Formula  Symmetry  Theory  Bulk modulus B [GPa]
YNbIr2Sb2  #31  DFT (PBEsol)  146